## orthorhombic La5YSnSiC2 (Immm)
vdW-DF3-opt1 results
remark: doubtful: the cell and its end members may not have kept one structure
energy relative to the composition-weighted average of Y6SnSiC2 and La6SnSiC2 in their Fm-3m forms: 13.88 meV atom⁻¹